Simulation summary

Formula	System	Functional	Remark	Result
SiCl4/Si0.5Ge0.5(100) adsorption system, clean p(2×2) substrate with buckled dimers	coverage 0.82 × 10¹⁴ cm⁻², molecular state	r2SCAN+rVV10	one random arrangement of the alloy; at best metastable, as a reacted form is lower in r2SCAN+rVV10	shortest non-bonded adsorbate Cl to surface Si distance 3.37 Å; largest adsorption-induced change in Si-Cl bond length 0.011 Å
Si2Cl6 adsorbed on the α-quartz SiO2 (0001) surface (9.7 geminal silanols nm⁻²)	coverage 0.70 × 10¹⁴ cm⁻², molecular state	r2SCAN+rVV10	-	shortest non-bonded adsorbate Cl to surface Si distance 3.69 Å; largest-magnitude change in Si-Si bond length on adsorption (signed) 0.019 Å; largest adsorption-induced change in Si-Cl bond length 0.007 Å